crystal; symmetry; case; functional; remark; result
cubic CsAg(110) slab; Pm-3m; -; the study of adsorption in HSE06 (starting from r2SCAN's structures); at this coverage; ΔE_ads(COOH) at the HSE06 level -0.62 eV
LiAg3Au3; P63/m; (0001) surface; the study of adsorption in HSE06 (starting from r2SCAN's structures); -; "ΔE_ads(COOH) at the HSE06 level -0.44 eV; ΔE_ad(COOH) − ΔE_ad(HCOO) from hybrid DFT (HSE06) 0.651 eV; ΔE_ads(HCOO) at the HSE06 level -1.09 eV"